First-principles data

crystal  symmetry  functional  result
BaWS$_4$  P2$_1$/c  r2SCAN meta-GGA  density 4.37 g/cm³; energy above competing phases 27 meV/atom; cohesive energy 4.91 eV/atom
Nb$_2$In$_2$C  P6$_3$/mmc  r2SCAN meta-GGA  volume 17.8 Å³/atom
Co$_2$Pd$_2$Pt  P4/mmm  r2SCAN meta-GGA  largest atomic moment 2.25 μB; magnetisation 0.89 T; size of the spin polarisation at Fermi level 58 %; lead of parallel spins over the best other order 22 meV per magnetic atom
Ni6Rh3Sb7Te5  P31m  r2SCAN meta-GGA  formation energy -0.31 eV/atom
Cd$_3$(SH)S$_2$Cl  Pmn2$_1$  r²SCAN+rVV10  magnetic moment 0.00 μB/atom
NbCoNi$_{14}$Cu$_{14}$H$_{16}$  P4  r2SCAN meta-GGA  volume 8.1 Å³/atom
Fe$_2$Pd$_6$B  Fm$\bar{3}$m  r2SCAN meta-GGA  bulk modulus 178 GPa
CuMg$_4$Zn$_{12}$Be$_2$AlTe$_{20}$  I$\bar{4}$  r2SCAN meta-GGA  bulk modulus 48 GPa